SnBaAg<sub>2</sub>S<sub>4</sub> [C2/m] by r²SCAN => energy of formation -0.8 eV/atom
ordered WVGe<sub>1.5</sub>Si<sub>2.5</sub> [Pm] by MS2 (remark: doubtful: it includes the strain energy of another functional's geometry) => energy of formation -0.2 eV/atom
TaZrN<sub>2</sub> [P-3m1] by PBE (remark: doubtful: it includes the strain energy of another functional's geometry) => energy of formation -1.1 eV/atom
NiPdGe<sub>2</sub> [Pmn2<sub>1</sub>] by PBE (remark: doubtful: it includes the strain energy of another functional's geometry) => energy of formation -0.3 eV/atom
Al<sub>3</sub>Cu<sub>2</sub>Pt [Fmm2] by revTPSS (remark: doubtful: it includes the strain energy of another functional's geometry) => energy of formation -0.3 eV/atom
HfAl<sub>2</sub>BaO<sub>6</sub> [I-42m] by PBEsol => energy of formation -3.1 eV/atom
GaBNSb [P-6m2] by PBE+D3(BJ) => energy of formation 0.7 eV/atom
Bi<sub>2</sub>Sr<sub>4</sub>PN [Amm2] by r²SCAN => energy of formation -0.8 eV/atom
dihafnium nitride [P4<sub>2</sub>/mnm] by PBEsol => energy of formation -1.4 eV/atom
LaYSc2O6 [R32] by SCAN (remark: doubtful: it includes the strain energy of another functional's geometry) => energy of formation -3.9 eV/atom
ordered Ba<sub>0.5</sub>Sr<sub>0.5</sub>TiO<sub>3</sub> [Imm2] by PBE (remark: doubtful: it includes the strain energy of another functional's geometry) => energy of formation -3.1 eV/atom
V<sub>3</sub>S<sub>2</sub> [R32] by TPSS => energy of formation -0.4 eV/atom
barium sulfate [Cmcm] by r²SCAN => energy of formation -2.5 eV/atom; vs measured: BaSO4 (Pnma): formation enthalpy -2.5448 eV/atom (298 K)
Rb3LiMnO4 [C2/c] by PBE+U => energy of formation -1.7 eV/atom
Na3F2Cl [C2/m] by PBEsol => energy of formation -2.4 eV/atom
Zr<sub>2</sub>HfBa<sub>3</sub>O<sub>9</sub> [Cmmm] by LAK (remark: doubtful: it includes the strain energy of another functional's geometry) => energy of formation -3.7 eV/atom